Simulation summary

A substitutional B impurity at the Ge site (B_Ge) in α-quartz germanium oxide (space group P3121, no. 152) (charge +1, spin 1, about C1 symmetry, nucleus: Ge with 4 O at 1.73 to 1.81 Å, 3.35 Å from the atom with the most spin) was studied in r²SCAN on HSE06 geometries (remark: a lower, rearranged state exists), where its e²qQ/h of ⁷³Ge equals -34.2 MHz and its net unpaired spin inside the atomic Voronoi polyhedron equals -0.006 electrons.